Computed values

ErMgPd (space group P-62m)
functional: DFT-r2SCAN
permittivity at 633 nm (ε1): -8.0
permittivity at 633 nm (ε2): 14

CuPd6Sb2 (space group C2/m)
functional: DFT-r2SCAN
permittivity at 633 nm (ε1): -5.3
permittivity at 633 nm (ε2): 13

BiPd9Ti2 (space group P4/mmm)
functional: DFT-r2SCAN
permittivity at 633 nm (ε1): 4.5
permittivity at 633 nm (ε2): 42

SrAuAs (space group P63/mmc)
functional: DFT-r2SCAN
permittivity at 633 nm (ε1): 18
permittivity at 633 nm (ε2): 6.9

InSc6Zn2 (space group Immm)
functional: DFT-r2SCAN
permittivity at 633 nm (ε1): -5.0
permittivity at 633 nm (ε2): 13

Al3AuZr3 (space group Cmcm)
functional: DFT-r2SCAN
permittivity at 633 nm (ε1): 0.02
permittivity at 633 nm (ε2): 15

CuMg2Ni (space group P4/mmm)
functional: DFT-r2SCAN
permittivity at 633 nm (ε1): -7.4
permittivity at 633 nm (ε2): 14

Ni3Zn2 (space group R-3m)
functional: DFT-r2SCAN
permittivity at 633 nm (ε1): -5.6
permittivity at 633 nm (ε2): 15

DyTl (space group Pm-3m)
functional: DFT-r2SCAN
permittivity at 633 nm (ε1): -5.8
permittivity at 633 nm (ε2): 26

Sr2Ag4AlSn3 (space group P-4m2)
functional: DFT-r2SCAN
permittivity at 633 nm (ε1): -8.6
permittivity at 633 nm (ε2): 9.8

Ca3ScPt4 (space group P4/mmm)
functional: DFT-r2SCAN
permittivity at 633 nm (ε1): -14
permittivity at 633 nm (ε2): 12

Ga2Mo2Ti (space group P4/mbm)
functional: DFT-r2SCAN
permittivity at 633 nm (ε1): 9.1
permittivity at 633 nm (ε2): 23

BaIrSi (space group Cmce)
functional: DFT-r2SCAN
permittivity at 633 nm (ε1): 2.2
permittivity at 633 nm (ε2): 8.5

PdSrZn (space group P-6m2)
functional: DFT-r2SCAN
permittivity at 633 nm (ε1): -7.7
permittivity at 633 nm (ε2): 13

Ag2La3Pt7 (space group R-3m)
functional: DFT-r2SCAN
permittivity at 633 nm (ε1): -1.1
permittivity at 633 nm (ε2): 25

Ca2Ge3Ni (space group Fmmm)
functional: DFT-r2SCAN
permittivity at 633 nm (ε1): 5.5
permittivity at 633 nm (ε2): 13